Computed values

Within rev-vdW-DF2//r2SCAN+rVV10, the reaction PH3(g) + CH3* → PH2* + CH4(g) (exchange with a surface group; the molecule's H atom bonds to the surface group's C atom, and the rest of the molecule stays on the surface) at a surface Ga atom at the trench's edge on otherwise clean GaAs(001)-β2(2×4) surface (a neighbouring As bears H, 2.55 nm² cell) (remark: not checked against measurements) is found to have an adsorption energy before reaction, E(adsorbed) − E(separated) of -0.63 eV, a reaction energy after desorption of the gaseous product, relative to the separated reactants of -0.14 eV, a reaction energy to the adsorbed product state, referenced to the separated reactants, before desorption of -0.35 eV and a desorption energy of the gas-phase product of 0.20 eV.
The reaction Si2H6(g) → Si2H5* + H* (dissociative adsorption) at the two atoms of one dimer (bare Ge and bare Ge) on clean Si(001)-2×1 (2.36 nm² cell) was studied in HSE06-D3(BJ)//r2SCAN+rVV10 (remark: not checked against measurements), where its adsorption energy before reaction, E(adsorbed) − E(separated) equals -0.80 eV and its energy of reaction, from isolated reactants to product equals -2.08 eV.
The etch step (*O)SiF3 + HCl(g) → *OH + SiClF3(g) (HCl breaking the last Si-O back bond; once the site has reacted with 2 HF) on α-cristobalite SiO2(101) with a single-silanol density of 4.9 × 10^14 cm⁻² (1.63 nm² cell) was studied in r2SCAN+rVV10 (remark: not checked against measurements), where its E_ads of the reactant prior to reaction (more negative = stronger binding) equals -0.49 eV, its ΔEr from isolated reactants to desorbed products equals 0.45 eV, its energy of the separated products relative to the separated reactants, at the most favourable site found equals 0.36 eV, its reaction energy to the adsorbed products, referenced to the separated reactants, excluding desorption equals 0.09 eV and its desorption energy of the volatile product equals 0.36 eV.
Within RPBE//r2SCAN+rVV10, the reaction AlCl3(g) → AlCl2* + Cl* (dissociative adsorption) at the two atoms of one dimer (bare Si and bare Si) on otherwise passivated Si(001)-(2×1):H surface (2.36 nm² cell) (remark: not checked against measurements) is found to have an E(pre-reaction complex) − E(surface) − E(gas-phase reactant) of -1.46 eV and a reaction energy ΔEr with respect to the isolated reactants of -1.38 eV.
Within r2SCAN+rVV10, the reaction Si2H6(g) → Si2H5* + H* (dissociative adsorption) at the two atoms of one dimer (bare Ge and bare Ge) on clean (001) surface of germanium with 2×1 periodicity (2.56 nm² cell) (remark: not checked against measurements) is found to have an adsorption energy before reaction, E(adsorbed) − E(separated) of -0.54 eV and an energy of reaction, from isolated reactants to product of -1.79 eV.
Within RPBE//r2SCAN+rVV10, the reaction N-AlEt2* + H → N-AlEt* + C2H6 (ligand's removal by a hydrogen atom; following N-H* + AlEt3 → N-AlEt2* + C2H6; the grafted Al is bonded to one N and one NH2 of the surface) on AlN(10-10) passivated with NH2 on Al and H on N, one on each top-layer atom (0.93 nm² cell) (remark: not checked against measurements) is found to have an adsorption energy before reaction, E(adsorbed) − E(separated) of 0.11 eV, a reaction energy after desorption of the gaseous product, relative to the separated reactants of -2.06 eV, a reaction energy to the adsorbed product state, referenced to the separated reactants, before desorption of -1.87 eV and a desorption energy of the gas-phase product of -0.19 eV.
Within ωB97M-V//r2SCAN+rVV10 with a CCSD(T) cluster correction, the reaction SiH4(g) + H* → SiH3* + H2(g) (exchange with a surface group; the molecule's Si atom gives one of its own H atoms to the leaving group, and takes the surface's) at a surface Si atom on H-covered Si0.75Ge0.25(001)-2×1, strained to the lattice of Si (−1.0%) (2.36 nm² cell) (remark: not checked against measurements; one random arrangement of the alloy) is found to have an adsorption energy before reaction, E(adsorbed) − E(separated) of -0.26 eV, a reaction energy after desorption of the gaseous product, relative to the separated reactants of -0.14 eV, a reaction energy to the adsorbed product state, referenced to the separated reactants, before desorption of -0.18 eV and a desorption energy of the gas-phase product of 0.03 eV.
The reaction OH* + aniline → NHPh* + H2O (surface group's replacement) on hydroxylated (0001) surface of α-Al2O3 with a bridging OH density of 15.3 nm⁻² (1.37 nm² cell) was studied in rev-vdW-DF2//r2SCAN+rVV10 (remark: not checked against measurements), where its adsorption energy before reaction, E(adsorbed) − E(separated) equals -0.63 eV and its best-site reaction energy including product desorption, from separated reactants to separated products (best of the sites found) equals 0.77 eV.
The ligand transfer F* + Hacac → acac* + HF, which hands acac to a top Al atom (originally bonded to 4 F and 2 O) on amorphous AlOF (1.39 nm² cell) was studied in ωB97M-V//r2SCAN+rVV10 (remark: not checked against measurements; one site of one small amorphous model; the starting site has a lower form), where its E_ads of the reactant prior to reaction (more negative = stronger binding) equals -1.44 eV and its ΔE (separated reactants → separated products, most stable surface structure found) equals -0.78 eV.
The etch step CF4(g) → CF3 (on 3 Ti) + F (on 3 Ti) (CF4 breaking its C-F bond) on bare Ti(0001) surface (1.19 nm² cell) was studied in rev-vdW-DF2//r2SCAN+rVV10 (remark: not checked against measurements; its electronic state is in doubt; r2SCAN+rVV10's magnetism here may be an artefact), where its E_ads of the reactant prior to reaction (more negative = stronger binding) equals -0.11 eV and its reaction energy referenced to the separated reactants equals -3.55 eV.
The etch step *Ti + *NH2 + HF(g) → *Ti-F + NH3(g) (HF turning NH2 into NH3; once the site has reacted with 2 HF) on bare (100) facet of TiN (1.16 nm² cell) was studied in RPBE//r2SCAN+rVV10 (remark: not checked against measurements), where its E_ads of the reactant prior to reaction (more negative = stronger binding) equals -0.24 eV, its ΔEr from isolated reactants to desorbed products equals -0.63 eV and its energy of the separated products relative to the separated reactants, at the most favourable site found equals -0.73 eV.
The etch step HCl(g) → Cl (on 2 Ru) + H (on 2 Ru) (HCl breaking its H-Cl bond) on bare (110) facet of RuAl (1.00 nm² cell) was studied in rev-vdW-DF2//r2SCAN+rVV10 (remark: not checked against measurements; its electronic state is in doubt; r2SCAN+rVV10's magnetism here may be an artefact), where its E_ads of the reactant prior to reaction (more negative = stronger binding) equals -0.41 eV.